DFT results

compound  symmetry  method  B0 [GPa]
CdMn2UO6  P1  r2SCAN+U+rVV10  92